formula, system, theory, remark, "Em (long-range, from the deepest site), q = +1 [eV]"
interstitial H in amorphous Ga-Zn oxide (Ga:Zn = 1:2), 156-atom sample no. 6, r²SCAN, "a learned potential made the glass; the activation energy is too high, to judge by measurements", 1.08
interstitial H in amorphous In-Sn oxide (In:Sn = 9:1), mean over samples, r²SCAN, "a learned potential made the glass; the activation energy is too high, to judge by measurements on In-Ga-Zn oxides", 1.25